Simulation summary

Q: What does MACE-MPA-0+D3(BJ) (machine-learned potential) give for MoWS2Te2 [P-6m2] (+0.75% (0001) biaxial strain) (remark: without LO-TO splitting)?
A: The maximum zone-center phonon frequency (no LO-TO splitting) is 401 1/cm.

Task: estimate the PBEsol result for L10 PtPd ((001) biaxial strain, ε_∥ = -1.5%, ε_⊥ = 0) (remark: without LO-TO splitting).
Answer: maximum zone-center phonon frequency (no LO-TO splitting) 231 1/cm

Task: estimate the Stillinger-Weber (force field) result for an ultrathin sheet of WS2 (-0.8% in-plane biaxial strain) (remark: without LO-TO splitting).
Answer: maximum zone-center phonon frequency (no LO-TO splitting) 486 1/cm

Q: What does PBEsol give for SnSi5Ge6 [C2] (+2% (010) biaxial strain) (remark: without LO-TO splitting)?
A: The maximum zone-center phonon frequency (no LO-TO splitting) is 386 1/cm.